DFT results

Within LDA, TiSnSe4 (space group No. 10) ((100) plane strained biaxially by -2%) is found to have a cell volume per atom of 22.5 Å3/atom.